Simulation summary

formula & space group & method & Ba-site bond length averaged over the 3 nearest neighbours [Å] \\
\hline
Zr3SrBaO8 & Cm & hybrid DFT (HSE06) & 2.557 \\